First-principles data

When Sc3C2Cl (P-3m1) is calculated with r2SCAN+rVV10, the mass per unit volume is 3.62 g/cm^3, the energy above the lowest-energy combination of other phases is -62 meV per atom and the cohesive energy per atom is 6.14 eV/atom.

When WMn2B4 (Immm, no. 71) is calculated with PBEsol, the incompressibility is 320 GPa.

When ZnWN2 (P6_3mc, no. 186) is calculated with r2SCAN, the enthalpy of formation is -0.42 eV/atom.

When a H interstitial defect (H_i) in Y3ScAl4O12 (Pm, no. 6) is calculated with r2SCAN, the binding energy E_b of one inserted H atom is -3.26 eV, the lattice volume expansion due to a single hydrogen interstitial is 2.8 Å³ and the change in total magnetization of the cell upon insertion of one H atom is 1 μ_B.